Computed values

[r2SCAN+rVV10] manganese iron telluride (MnFeTe2) [P-4m2, #115]: electric field gradient Vzz at Mn = -0.46 ×10²¹ V/m², ηQ(Mn) = 0.27, magnitude of the Mn quadrupole coupling constant = 3.70 MHz, highest NQR transition frequency for Mn = 1.09 MHz, electric field gradient Vzz at Fe = -9.96 ×10²¹ V/m², ηQ(Fe) = 0.63
[r2SCAN+rVV10] bismuth manganese telluride (Bi4MnTe7) [C2/m, #12]: electron effective mass along the b axis = 0.12 m_0, me* (8° from [100]) = 0.23 m_0, electron effective mass at 8° from the normal to the ab plane = 0.68 m_0
[r2SCAN+rVV10] Th(NO3)2(OH)2·2H2O [C2/c, #15]: bulk modulus = 38.5 GPa
[r2SCAN+rVV10 shifted to the HSE06 gap] C9H21P [P-1, #2]: photon energy at which the direct absorption coefficient reaches 1 μm⁻¹ = 5.85 eV, computed E_onset − Eg = 0.24 eV, photon energy at which the direct absorption coefficient reaches 10 μm⁻¹ = 5.92 eV, α_dir(589 nm) = 0.00 per μm, η_max of an ideal 0.5 μm thick solar cell (direct transitions only) = 0.0 %
[r2SCAN+rVV10] sodium gold bismuth antimonide (Na4Au2BiSb) [Amm2, #38]: distance to the convex hull = 2 meV atom⁻¹, cohesive energy per atom = 2.65 eV/atom, density = 6.62 g/cm^3, E_form (SOC) = -0.447 eV/atom
[r2SCAN+rVV10] RbNa2Ge2Br7 [Imm2, #44]: average volume per atom = 30 Å³ per atom
[r²SCAN] lanthanum beryllium hydride (LaBeH5) [Imm2, #44]: ΔHf = -0.4 eV/atom
[r²SCAN] intermetallic Ta4Ru5Sn [P4/mmm, #123]: spontaneous magnetization = 0.17 T, spin polarization at EF = 58 %
[r²SCAN] Mg2TaPd9 [P4/mmm]: unscreened Drude plasma frequency ħω_p = 4.04 eV, unscreened plasma energy (minimum over polarisation directions) = 3.10 eV, plasmonic FOM (−Re ε/Im ε) at 633 nm = 0.04, total solar absorptance of an opaque surface = 40 %, T_lum (film thickness 10 nm) = 14 %, width of the hyperbolic region = 0.00 eV
[r2SCAN+rVV10] ICl5 [Pm, #6]: R(450 nm) = 18 %, R(550 nm) = 19 %, R(633 nm) = 16 %, R(650 nm) = 16 %
[r²SCAN] intermetallic Ta5Rh [C2/m, #12]: shear modulus = 87.0 GPa, E-modulus = 231 GPa, Poisson's ratio ν = 0.33, density = 16.2 g/cm^3, bulk modulus = 223 GPa, universal anisotropic index = 0.04
[r²SCAN] CrFeP [Pnma]: electric field gradient Vzz at Cr = -1.36 ×10²¹ V/m², ηQ(Cr) = 0.94, magnitude of the Cr quadrupole coupling constant = 4.92 MHz, highest NQR transition frequency for Cr = 2.80 MHz, electric field gradient Vzz at Fe = -0.99 ×10²¹ V/m², ηQ(Fe) = 0.57
[r2SCAN+U] Ni2ScGeO6 [P1]: average volume per atom = 10 Å³ per atom
[r2SCAN+rVV10] K2ZnI2Br2 [Ama2, #40]: distance to the convex hull = 0.0 meV atom⁻¹, cohesive energy per atom = 2.78 eV/atom, density = 3.71 g/cm^3, E_form (SOC) = -1.431 eV/atom
[r²SCAN] Pr3SbO7 [Cmcm, #63]: shear modulus = 75.7 GPa, E-modulus = 192 GPa, Poisson's ratio ν = 0.27, density = 6.73 g/cm^3, bulk modulus = 133 GPa, universal anisotropic index = 0.29
[r²SCAN] intermetallic Sc3CuAl3Sn2 [P-62m, #189]: Sc-3d N(EF) per eV per Sc atom = 0.83, Cu-3d N(EF) per eV per Cu atom = 0.13, Al-3p N(EF) per eV per Al atom = 0.20, Sn-5s N(EF) per eV per Sn atom = 0.015, Sn-5p N(EF) per eV per Sn atom = 0.23